α-cristobalite SiO2(101) with 4.9 single silanols per nm², band of the bend of OH bonded to Si (mixed with the Si-O stretch of OH bonded to Si; motion of the slab's own bonds; the lower in wavenumber of 2 such; one mode per cell) at the reacting site before the step O-SiMe3* + [AlMe2(OiPr)]2 → O-Al2Me3(OiPr)2* + SiMe4 (earlier: SiMe3(NMe2) binds at O-H and loses NMe2 as HNMe2), 1.6 nm² cell by PBEsol (remark: not checked against measurements; rough, from few k-points) -> infrared intensity (per cell, summed over both in-plane directions) 58 km/mol